DFT results

rev-vdW-DF2//r2SCAN+rVV10 run on AlN(10-10), with one NH2 on each top Al and one H on each top N, after replacing 1.1 NH2 per nm² by Cl, 0.93 nm² cell finished: shift of the vacuum level from the unmodified surface (against the potential deep in the slab) = 0.43 eV
r2SCAN+rVV10 run on Au 2-mer on Si(111) with a complete CH3 termination of one CH3 on every top Si atom, most stable configuration found, no reaction with the surface (remark: this method missed its lab check; may include a change of the surface itself) finished: binding energy per atom against isolated adatoms (positive if bound) = 1.23 eV, energy to detach one atom as an isolated adatom = 2.45 eV, energy per atom relative to the bulk metal = 2.17 eV, binding energy per atom against free atoms (positive if bound) = 1.65 eV
DD-r2SCAN run on beta-Ga2O3 (space group C2/m), Li on Ga's site next to Li on Ga's site, in its lowest form at each charge (remark: the pair may not be bound; not checked against measurements) finished: relaxation volume (charge -3, Fermi level at the valence band top) = 5.2 Å³, relaxation volume (charge -3, Fermi level at the conduction band bottom) = -16.4 Å³
scalar-relativistic r2SCAN run on neutral N atom interacting with a neutral S atom in vacuum, lowest electronic state found, interaction energy divided by the bare nuclear Coulomb repulsion (remark: not checked against measurements) finished: screening function (0.35 Å apart) = 0.171, screening function (0.4 Å apart) = 0.138, screening function (0.45 Å apart) = 0.114, screening function (0.5 Å apart) = 0.0956, screening function (0.6 Å apart) = 0.0703, screening function (0.7 Å apart) = 0.0511
RPBE//rev-vdW-DF2 run on CNH2 adsorbed on Ni/Si-terminated NiSi(111) (remark: the same calculation in rev-vdW-DF2 missed its lab check) finished: formation energy (against CH4(g), NH3(g) and H2(g)) = 2.16 eV
harmonic transition-state theory on optB88-vdW//rev-vdW-DF2 run on loss of one H atom from adsorbed CH3CHCH2 to the surface, forming CH3CCH2* and H*, on Al-terminated CuAl2(001) (θ phase) (remark: the same calculation in rev-vdW-DF2 missed its lab check on barriers) finished: log10 of the forward rate constant in s⁻¹ (200 °C) = 1.1, log10 of the forward rate constant in s⁻¹ (300 °C) = 3.2, log10 of the forward rate constant in s⁻¹ (400 °C) = 4.7, log10 of the backward rate constant in s⁻¹ (300 °C, per site at unit coverages) = 2.8, log10 of the reaction probability per collision from the gas (300 °C) = -4.5
DD-PBE0 on HSE06 geometries run on quartz (SiO2) (space group P3_221, no. 154), nearest-neighbor V_{O}–P_{Si} pair, spin-1/2 center with charge 0 and roughly C1 symmetry finished: net spin on all the O atoms = 0.28 electrons, net spin on all the P atoms = 0.28 electrons, net spin on all the Si atoms = 0.44 electrons
r2SCAN run on an O vacancy with added H near the interface of amorphous HfO2 on amorphous InGaZnO4, 1.0 Å into the amorphous InGaZnO4 from interface 1 (remark: one site in one model; one charge is only metastable; the glass itself may hold the carrier; the passivant doesn't stay bonded at the defect; includes a wider rearrangement of the stack; its depth differs with its charge; the same calculation in HSE06 missed its lab check) finished: transition level above valence band of amorphous InGaZnO4 (+3/+1) = 2.31 eV
HSE06 run on c-In2O3, vacancy on O's site, neutral charge state (remark: a lower structure may have been missed; this charge state may not be the stable one) finished: distance from the vacant site to In (the nearest In) = 2.02 Å, distance from the vacant site to In (the 2nd nearest In) = 2.17 Å, distance from the vacant site to In (the 3rd nearest In) = 2.26 Å, distance from the vacant site to In (the 4th nearest In) = 2.29 Å
r2SCAN run on periclase (MgO), nearest-neighbor H_{i}–B_{Mg} pair, charge 0, C3v symmetry, local vibrational mode: the 2nd highest of 4, a bend or wag of H across its bond to B, 2-fold degenerate finished: harmonic wavenumber = 1217 cm-1, harmonic wavenumber (D in place of the defect's H) = 896 cm-1
detailed balance with unit sticking on optB88-vdW//rev-vdW-DF2 run on SiH3CH2CHCH2 adsorbed on the Si-terminated NiSi2(111) surface (remark: the same calculation in rev-vdW-DF2 missed its lab check on binding energies) finished: log10 of the desorption rate constant in s⁻¹ (200 °C) = 7.0, log10 of the desorption rate constant in s⁻¹ (300 °C) = 9.0, log10 of the desorption rate constant in s⁻¹ (400 °C) = 10.3
TASK run on N-vacancy defect near the interface between Si4O5N2 and Si(001), 0.1 Å deep in the a-Si4O5N2 layer measured from interface 2, bonded to 3 Si (remark: one site in one model; a metastable level in HSE06; the defect moves or rebonds away from this site; includes a wider rearrangement of the stack; the same calculation in HSE06 missed its lab check) finished: transition level above valence band of Si (0/-1) = 0.33 eV